3C-silicon carbide (space group No. 216), Ni at the Si position, 3C polytype, charge 0, spin 1, about Cs symmetry, nucleus: Si with 4 C at 1.88 to 1.90 Å, 3.09 Å from the atom with the most spin
functional: HSE06 hybrid DFT
remark: the isotropic part lacks core polarization
²⁹Si HFC Axx (principal value of smallest magnitude): -7.09 MHz
²⁹Si hyperfine parameter A2 (principal values ordered by magnitude): -7.73 MHz
²⁹Si principal hyperfine coupling constant of largest magnitude: -8.28 MHz